Computed values

Calculations on Zn0.56Si0.24W0.2O1.64 glass with r2SCAN (remark: a learned potential made the glass) yield a static dielectric constant of 8.16.

With r2SCAN, we obtain for amorphous Ge25Ga11Si5Se59 (remark: a learned potential made the glass) a static dielectric constant of 12.9.

Calculations on Si0.72B0.28OxNy glass (N/(N+O) = 0.51) with r2SCAN (remark: a learned potential made the glass) yield a static dielectric constant of 5.98.

With r2SCAN, we obtain for Hf0.88Si0.12OxNy glass (N/(N+O) = 0.5) (remark: a learned potential made the glass) a static dielectric constant of 23.0.

Calculations on B–C–N–H glass (27 at.% B, 5 at.% C, 23 at.% N and 45 at.% H, 1.897 g/cm3) with r2SCAN (remark: a learned potential made the glass) yield a static dielectric constant of 5.17.

Calculations on Si0.58Mg0.27B0.15O1.655 glass with r2SCAN (remark: a learned potential made the glass) yield a static dielectric constant of 5.11.

With r2SCAN, we obtain for Zn0.5Ge0.28W0.17Al0.05O1.645 glass (remark: a learned potential made the glass) a static dielectric constant of 10.6.

With r2SCAN, we obtain for B0.5Si0.5OxNy glass (N/(N+O) = 0.39) (remark: a learned potential made the glass) a static dielectric constant of 4.53.